DFT results

formula, system, method, remark, result
Al(CH₃)₃I(ads) → Al(CH₃)₃(ads) + I(ads) on Al-terminated D023-ZrAl₃(110), -, harmonic transition-state theory on optB88-vdW//rev-vdW-DF2, "the same calculation in rev-vdW-DF2 missed its lab check on barriers; only an estimate, as no saddle converged", base-10 logarithm of the per-site reverse rate constant in s⁻¹ at 300 °C and unit coverages 8.9
clean Co(0001), "surface Co atom (bonded to 9 Co, and to 2 C of the adsorbate; 0.2 Å above the adsorbate-free surface's top heavy atom) beside the adsorbed product of the step ZnEt2 → ZnEt* + Et*, at a coverage of 1.19/nm²", r2SCAN ΔSCF on r2SCAN+rVV10 geometries, "its lab check passed, but had no case like this; its calibration, in a metal, may not carry over; the product may have lower forms; about the mean of a spin-split line", "Co 2p3/2 binding energy (referenced to the Fermi level, calibrated to one measured line) 778.38 eV"
amorphous In-Ga-Zn-O (In:Ga:Zn = 3:1:1), "In atom (bonded to 6 O at 2.04 to 2.53 Å), defect-free, melt-quenched sample 7", DFT-r2SCAN, "such values missed their lab check, which had only other elements; a learned potential made the glass", ¹¹⁵In quadrupolar coupling constant C_Q -345 MHz; electric field gradient asymmetry parameter 0.79
non-crystalline In-Ga oxide of metal composition In:Ga = 2:1, "O atom (bonded to 2 In and 1 Ga at 1.84 to 2.15 Å), defect-free, melt-quenched sample 3", DFT-r2SCAN, such values missed their lab check; a learned potential made the glass, C_Q(¹⁷O) 3.76 MHz; electric field gradient asymmetry parameter 0.58
the aqueous cleavage of the Si-O bond of Si(OSiH3)2(OH)-OH (a cluster model of SiO2) by HF2⁻ with NH4⁺, "3 further explicit waters, etchant at 1 mol/L, its parts already together, an alternative to the lowest path found, associative path", ωB97M-V/C-PCM//B3LYP-D4, this method missed its lab check, "effective activation Gibbs energy at 25 °C (maximum rise above the lowest preceding minimum, reactants included) 67.3 kJ mol⁻¹"
an O vacancy with added 2 H near the interface of amorphous Al2O3 on β-Ga2O3(-201), 3.3 Å into the β-Ga2O3 from interface 1, DFT-r2SCAN, one site in one model; the passivant doesn't stay bonded at the defect; includes a wider rearrangement of the stack; its depth differs with its charge; the same calculation in HSE06 missed its lab check, (+4/+2) trap energy level above the β-Ga₂O₃ valence band (ET − EV) 0.87 eV
C6H6 adsorbed on Mo(321) precovered with 16.2 O per nm², 1.11 nm² cell, RPBE//rev-vdW-DF2, the same calculation in rev-vdW-DF2 missed its lab check on clean surfaces, adsorption energy E_ads (negative = bound) 0.21 eV
clean Cu(111), "surface Cu atom (bonded to 9 Cu, and to C of the adsorbate; 0.1 Å above the adsorbate-free surface's top heavy atom; one of 3 alike) beside the adsorbed product of the step CoCp(CO)2 → Co(C5H5)(CO)* + CO*, at a coverage of 1.14/nm²", RPBE ΔSCF on r2SCAN+rVV10 geometries, "its lab check passed, but had no case like this; not fully relaxed in its magnetic state; the product may have lower forms", "Cu 2p3/2 binding energy (referenced to the Fermi level, calibrated to one measured line) 933.02 eV; copper 2p3/2 core-electron binding energy shift (ΔCEBE) from the same level in the substrate 0.21 eV"